{"formula": "cubic Tl2AgRhCl6", "sg": "Fm-3m", "xc": "SCAN", "mean electron effective mass [electron masses]": 0.43}
{"formula": "monoclinic C12H30I4N2", "sg": "C2/m", "xc": "r2SCAN+D3(BJ)-ATM", "remark": "doubtful", "mean electron effective mass [electron masses]": 2.57}
{"formula": "monoclinic ordered GeSe0.25Te0.75", "sg": "Pm", "case": "uniaxially strained by -1.6% along [100]", "xc": "LDA", "remark": "doubtful: the gap is so narrow that the bands may be inverted", "mean electron effective mass [electron masses]": 0.12}
{"formula": "CsSrBiBr6", "sg": "P-31c", "xc": "HSE06", "mean electron effective mass [electron masses]": 2.43}
{"formula": "Sr2BiTaO6", "sg": "Amm2", "case": "on the lattice of Ba2BiTaO6", "xc": "rSCAN", "mean electron effective mass [electron masses]": 1.10}
{"formula": "monoclinic C7H3F2As", "sg": "P21/m", "xc": "rVV10", "mean electron effective mass [electron masses]": 2.62}
{"formula": "C5FeTe5", "sg": "C2/c", "xc": "rVV10", "mean electron effective mass [electron masses]": 2.39}
{"formula": "orthorhombic Ag2CdTiSSe3", "sg": "Amm2", "xc": "r2SCAN", "mean electron effective mass [electron masses]": 0.99}